## fourth transition state in the aqueous cleavage of the Hf-N bond of Hf(NH2)3-NHHf(NH2)3 (a cluster model of a nitrogen-rich nitride of Hf) by H3PO4, 3 further explicit waters, etchant at 1 mol/L, a path on which the metal first binds the new group; at this point: H transfer
ωB97M-V/SMD//B3LYP-D4 results
Hf-N Wiberg bond order (bond to the leaving group): 0.42
intrinsic atomic orbital charge on the central Hf: 1.64 e
intrinsic atomic orbital charge on the leaving N: -0.94 e

## substitutional Sb on one Si site 1.9 Å below the Si-terminated NbSi2(10-12) surface
BEEF-vdW on rescaled rev-vdW-DF2 geometries results
remark: the same calculation in rev-vdW-DF2 missed its lab check on pure metals
substitution energy (Sb taken from gaseous SbH3 minus 3/2 H2, Si returned to solid Si): 0.04 eV
segregation energy (from the like site 4.1 Å deep, negative if this site is favored): -0.08 eV

## surface-bound HCHO on (001)-oriented, Mo/N-terminated beta-phase Mo2N
detailed balance with unit sticking on RPBE//rev-vdW-DF2 results
remark: the same calculation in rev-vdW-DF2 missed its lab check on binding energies
log10 of the desorption rate constant in s⁻¹ (200 °C): 3.3
log10 of the desorption rate constant in s⁻¹ (300 °C): 5.8
log10 of the desorption rate constant in s⁻¹ (400 °C): 7.4

## HfZrO4 in Pc, S on O's site, polar orthorhombic phase, Hf and Zr in alternate (001) planes, charge +2, on the O site with 2 Hf at 2.04 to 2.13 Å and 1 Zr at 2.17 Å
r²SCAN results
Bader charge of Zr (one atom 3.1 Å from the defect's centre): 2.67 e
Bader charge of O (mean over 2 atoms 3.1 Å from the defect's centre): -1.31 e
Bader charge of O (mean over 2 atoms 3.3 Å from the defect's centre): -1.33 e
Bader charge of O (one atom 4.0 Å from the defect's centre): -1.33 e
Bader charge of O (one atom 4.1 Å from the defect's centre): -1.35 e
Bader charge of O (one atom 4.3 Å from the defect's centre): -1.31 e

## gas-phase reaction SiBr(CH3)3 → Si(CH2)(CH3)2 + HBr
optB88-vdW//PBE0-D3(BJ) results
remark: not checked against measurements
reaction enthalpy at 298 K: 305.2 kJ/mol

## O-atom loss on electron ionization of gaseous TaOF2 (products: TaF2⁺ + O + 2 e⁻)
r²SCAN-D4//ωB97X-D3(BJ) results
remark: not checked against measurements
thermochemical threshold energy at 0 K: 16.16 eV

## InGaZnO4 in P2/m, #10, missing Zn atom, Ga and Zn ordered in rows, charge +1, spin 1/2, about C1 symmetry, nucleus: Zn with 5 O at 1.95 to 2.21 Å, 2.87 Å from the atom with the most spin
DD-PBE0 on HSE06 geometries results
remark: the state is in doubt; the isotropic part lacks core polarization
isotropic ⁶⁷Zn hyperfine coupling a: -0.39 MHz
axial ⁶⁷Zn hyperfine coupling b (A∥ = a + 2b): 1.58 MHz

## K–As pair (neutral atoms, isolated), lowest electronic state found, relative to the separated-atom limit
scalar-relativistic r²SCAN results
remark: not checked against measurements
interaction energy (1.1 Å apart): 74.11 eV
interaction energy (1.2 Å apart): 48.88 eV
interaction energy (1.3 Å apart): 32.35 eV
interaction energy (1.4 Å apart): 21.57 eV
interaction energy (1.5 Å apart): 14.54 eV
interaction energy (1.6 Å apart): 9.913 eV

## amorphous Al2O3 surface with an OH density of 7.2 nm⁻², reaction [C6H6N]* + MoOF4 → F* + [C6H6N]MoOF3 at a full inhibitor layer of aniline (bound by aniline + OH* → C6H6N* + H2O; 4.5 per nm²), surface cell area 1.11 nm²
optB88-vdW//r²SCAN+rVV10 results
remark: not checked against measurements; one patch of a glass that a learned potential made; the slab has a lower form
reaction energy (from the separated reactants to the separated products): -0.02 eV

## the reaction Al(iPr-amd)Cl2* → Al(iPr-amd)Cl* + Cl* on Al/Co-terminated CoAl(110), iPr-amd: N,N'-diisopropylacetamidinate
rev-vdW-DF2 results
remark: this method missed its lab check
energy of the transition state relative to the gas-phase reactant: -1.47 eV

## hcp Ru(0001) / 2 atomic planes of hcp Ti(0001) / hcp Ru(0001) junction, bottom-up layer order, 16:13:16 surface meshes in the common cell, largest strain 1.5%, in-plane misorientation of close-packed rows 14° between layers 1 and 2 and 14° between layers 2 and 3
r²SCAN + Landauer transport results
remark: this method missed its lab check on sharp joins of pure metals; an idealized interface; a layer is distorted or partly rebuilt
specific resistance: 1.07 fΩ m²
mean electron reflection probability: 64.2 %
Landauer conductance per area: 0.6022 ×10¹⁵ S/m²

## the reaction CoH* → Co* + H* on Si-terminated CoSi2(111)
r²SCAN+rVV10//rev-vdW-DF2 results
remark: this method puts whole depositions too far uphill
reaction energy (each species adsorbed separately): -0.40 eV

## gas-phase ion-pair formation e⁻ + Mg(iPr)Cl → Mg(iPr)⁺ + Cl⁻ + e⁻
PBE0-D3(BJ)//ωB97X-D3(BJ) results
remark: not checked against measurements
thermochemical threshold energy at 0 K: 7.53 eV

## the reaction SiCl2OC(CH3)(CHC(CH3)(O))* → acac* + SiCl2* on Ni/Si-terminated NiSi(010) (axes b < a < c), acac: acetylacetonate
harmonic transition-state theory on rev-vdW-DF2 results
remark: this method missed its lab check on barriers; the barrier may be too low, as DFT didn't follow the whole path
log10 of the forward rate constant in s⁻¹ (200 °C): 9.7
log10 of the forward rate constant in s⁻¹ (300 °C): 10.2
log10 of the forward rate constant in s⁻¹ (400 °C): 10.5
log10 of the backward rate constant in s⁻¹ (300 °C, per site at unit coverages): 4.3

## Ag_2 on clean Ge(100)-p(2×2) with buckled dimers, adsorbed without reacting with the surface
rev-vdW-DF2 results
remark: the same calculation in r2SCAN+rVV10 missed its lab check; an atom lies within the surface
energy of the heaped or upright form less the flat-lying form: 0.49 eV

## gas-phase reaction Mg(dmap)2 + H2O → Mg(OH)(dmap) + Hdmap, dmap: 1-dimethylamino-2-propoxo
transition-state theory on PBE0-D3(BJ) results
remark: not checked against measurements; the saddle lies below the separated products; the reactants first form a complex; the barrier from the reactants' complex may be much higher
log10 of the rate per molecule in s⁻¹ under 100 Pa of the co-reactant (200 °C): 2.3
log10 of the rate per molecule in s⁻¹ under 100 Pa of the co-reactant (300 °C): 3.7
log10 of the rate per molecule in s⁻¹ under 100 Pa of the co-reactant (400 °C): 4.7

## Ga2O3 (amorphous), O atom (neighbours Ga at 1.85 Å (which has 4 O), Ga at 1.97 Å (5 O), Ga at 1.99 Å (5 O); 1.47 Å from the defect) at an O vacancy (charge +1; the missing O was bonded to 3 Ga; nearest metals Ga at 1.7 Å, Ga at 2.1 Å, Ga at 2.4 Å, Ga at 3.2 Å and Ga at 3.4 Å)
LAK on r²SCAN geometries results
remark: a learned potential made the glass; this form is never the stable one in HSE06
net s spin on the atom (in its PAW sphere): 0.012 electrons
net p spin on the atom (in its PAW sphere): 0.070 electrons

## Cl-atom loss on electron ionization of gaseous SiH2FCl (products: SiH2F⁺ + Cl + 2 e⁻)
ωB97M-V//ωB97X-D3(BJ) results
remark: not checked against measurements
thermochemical threshold energy at 0 K: 12.90 eV

## gas-phase reaction CH3CH(CH3)NH2 → CH3CHCH2 + NH3
CCSD(T)//PBE0-D3(BJ) results
remark: the same calculation in ωB97M-V missed its lab check on main-group barriers
activation enthalpy at 298 K (one step): 289.0 kJ/mol

## AlB2-type ScB2 in P6/mmm
r²SCAN + Boltzmann transport results
remark: this method missed its lab check
phonon-limited resistivity at 295 K (along a): 8.16 μΩ cm
phonon-limited resistivity at 295 K (along c): 9.03 μΩ cm
phonon-limited resistivity at 295 K (averaged over directions): 8.43 μΩ cm

## SiHF* → SiH* + F* on the Si-terminated tetragonal MoSi2(112) surface
optB88-vdW//rev-vdW-DF2 results
remark: the same calculation in rev-vdW-DF2 missed its lab check; the surface itself rearranges
activation barrier from the adsorbed reactant: 0.60 eV

## electron-induced dipolar dissociation of gaseous TiBr4 into Br⁻ and TiBr3⁺
PBE0-D3(BJ)//ωB97X-D3(BJ) results
remark: not checked against measurements
thermochemical threshold energy at 0 K: 8.58 eV

## Os in P63/mmc, #194, free-standing 1.9 nm thick (10-10) film, 16 atomic layers thick, outermost Os layer on each side 0.79 Å from the subsurface layer before relaxation
PBEsol on rescaled r²SCAN geometries results
remark: functionals differ widely on its moments
density of states at the Fermi level: 0.821 states/(eV atom)

## Ge–Au pair (neutral atoms, isolated), vs. E_cm, classical scattering on the repulsive part of V(r), lowest state found
scalar-relativistic Hartree-Fock results
remark: not checked against measurements
momentum-transfer cross section (at 100 eV): 4.79 Å²
momentum-transfer cross section (at 300 eV): 3.13 Å²
momentum-transfer cross section (at 1000 eV): 1.76 Å²
momentum-transfer cross section (at 3000 eV): 0.978 Å²

## otherwise H-terminated Si(001)-(2×1) with rebonded SB steps, reaction SiCl4(g) → SiCl3* + Cl* (dissociative adsorption) at the two atoms of the upper terrace's last dimer (bare Si and bare Si), 4.73 nm² supercell
transition-state theory on rev-vdW-DF2//r²SCAN+rVV10 results
remark: r2SCAN+rVV10 missed its lab check on barriers; a barrierless path may exist
log10 of the rate of crossing the barrier in s⁻¹ (from the gas at 1 Torr, per free site, 400 °C): 1.2
log10 of the rate of crossing the barrier in s⁻¹ (from the gas at 1 Torr, per free site, 600 °C): 1.4
log10 of the rate of crossing the barrier in s⁻¹ (from the gas at 1 Torr, per free site, 800 °C): 1.6
log10 of the rate of crossing the barrier in s⁻¹ (from the gas at 1 Torr, per free site, 1000 °C): 1.7
log10 of the rate constant of crossing the barrier in s⁻¹ (from the adsorbed state, 400 °C): 9.4
log10 of the rate constant of crossing the barrier in s⁻¹ (from the adsorbed state, 600 °C): 10.1

## gas-phase dissociative electron attachment e⁻ + RhMe(CO)2 → Rh(CO)2⁻ + CH3
B2GP-PLYP-D3(BJ)//ωB97X-D3(BJ) results
remark: not checked against measurements
thermochemical threshold energy at 0 K: -0.25 eV

## wurtzite AlP, 180° domain wall, (10-10) wall plane, zigzag domain wall with the IDB* atomic structure
r²SCAN+rVV10 results
remark: not checked against measurements
wall energy: 212.6 mJ/m²
barrier for the whole wall to move one step: 453.0 mJ/m²
field that removes the barrier for the whole wall to move at 0 K: 32 MV/cm
change in polarization across the wall: 184.6 μC/cm²

## ionizing collision of an electron with a free Si2HCl5 molecule producing SiCl3SiHCl + Cl⁺ + 2e, parent molecule: pentachlorodisilane
ωB97M-V//ωB97X-D3(BJ) results
remark: not checked against measurements
thermochemical threshold energy at 0 K: 17.63 eV

## P substituting for Ti at the coincidence interface of C54 TiSi2(001) with Si-terminated 3C-SiC(111), a single solute atom per 0.59 nm², 3:7 in-plane cell ratio, misoriented by 10.7°, SiC strained 1.6%/1%, shortest axis taken as a and longest as c
PBEsol results
remark: not checked against measurements; an idealized interface, with no sites tried inside the SiC; the two sides sheared, so it depends on the coverage; the solute relaxes over 1 Å off that site
segregation energy from a substitutional site in bulk TiSi2 (negative if bound) (most stable site): -2.43 eV

## the gas-phase dissociative electron attachment e⁻ + GaMe(NHMe) → Ga(NHMe) + CH3⁻
PBE0-D3(BJ)//ωB97X-D3(BJ) results
remark: not checked against measurements
thermochemical threshold energy at 0 K: 1.25 eV

## gaseous GaF2I, name: difluoroiodogallium
r²SCAN-D4//ωB97X-D3(BJ) results
remark: this method's mean absolute error is over its lab check's limit
vertical ionization energy: 10.69 eV

## reaction Ru(dmbd)(CO)3* → Ru(dmbd)(CO)2* + CO* on Ru(0001) precovered with 0.6 dmbd per nm², 1.59 nm² cell, dmbd: 2,3-dimethylbutadiene
harmonic transition-state theory on rev-vdW-DF2 results
remark: this method missed its lab check on clean surfaces' barriers; a ligand is bound by another atom than usual; may be too fast, as any rise to the separated fragments isn't counted
log10 of the forward rate constant in s⁻¹ (200 °C): 10.2
log10 of the forward rate constant in s⁻¹ (300 °C): 10.6
log10 of the forward rate constant in s⁻¹ (400 °C): 10.9